Simulation summary

LaAg5Se4 (Immm) was studied in r²SCAN, where its CIELAB lightness L* equals 61, its CIELAB a* equals 0.00, its b* equals -4 and its CIE 1976 a,b chroma equals 4.
Within r²SCAN, In8Sb (I4/mmm, #139) is found to have a CIELAB lightness L* of 94, a CIELAB a* of 0.00, a b* of 1 and a CIE 1976 a,b chroma of 1.